At the r2SCAN level, the N_O–N_O complex in zircon-type ZrSiO4 (in its lowest form at each charge) (remark: not checked against measurements) shows a defect relaxation volume for q = 0 of 1.7 Å3, a slope of the defect formation energy versus biaxial strain in the (001) plane (tensile positive) for charge state 0 of 31 meV/%, a minimum ∂E_form/∂ε over orientations, uniaxial tension along [100] with lateral relaxation, charge state 0 of -13 meV/% and a strain sensitivity of the defect formation energy under [100] uniaxial tensile stress, signed maximum over orientations (q = 0) of 42 meV/%.